Simulation summary

rhombohedral BN by r²SCAN+rVV10 and r²SCAN -> mean polar LO phonon energy 178 meV
epsilon-GaTe [P-6m2] by r²SCAN+rVV10 and r²SCAN -> mean polar LO phonon energy 24 meV